Compound, Symmetry, Case, Method, Remark, Result
WC-type molybdenum monocarbide(11-20), -, 4.3 Å thick film, PBEsol, -, average distance from each atom to its closest neighbor 2.062 Å; film thickness (nucleus to nucleus) 2.668 Å; shortest interatomic distance d_min 2.023 Å
NiCoSi2(100), Pmn2_1, 9.5 Å thick film, PBE, -, average distance from each atom to its closest neighbor 2.248 Å; film thickness (nucleus to nucleus) 7.757 Å; shortest interatomic distance d_min 2.199 Å
Ni3CoSi4, -, "film with its surfaces parallel to the (100) planes, approximately 8 Å thick, indexed in the ordered unit cell, with Ge on the outermost Si sites", PBE, -, average distance from each atom to its closest neighbor 2.297 Å; thickness d from the bottommost to the topmost atom 7.070 Å; minimum distance d_min from a substitution site to any atom in the rest of the slab 2.396 Å
RhCo, R-3m, "(11-20) surface, 3.9 Å film", PBEsol, -, average distance from each atom to its closest neighbor 2.400 Å; film thickness (nucleus to nucleus) 2.485 Å; shortest interatomic distance d_min 2.220 Å
MnCo2, P-3m1, "(0001) surface, 11.9 Å film", PBEsol, doubtful, average distance from each atom to its closest neighbor 2.371 Å; film thickness (nucleus to nucleus) 9.739 Å; shortest interatomic distance d_min 2.355 Å
Sn5SeTe4, R-3m, "(11-20) surface, 8.8 Å film", PBEsol, -, average distance from each atom to its closest neighbor 2.908 Å; film thickness (nucleus to nucleus) 6.857 Å; shortest interatomic distance d_min 2.764 Å
ZnCu(10-10), R-3m, 5.3 Å thick film, PBEsol, -, average distance from each atom to its closest neighbor 2.477 Å; film thickness (nucleus to nucleus) 4.512 Å; shortest interatomic distance d_min 2.437 Å
rhombohedral bismuth selenide, R-3m, "freestanding sheet, 3-layer-thick film", PBE+D3(BJ), -, average distance from each atom to its closest neighbor 2.904 Å; thickness d from the bottommost to the topmost atom 26.04 Å; average interlayer spacing 9.512 Å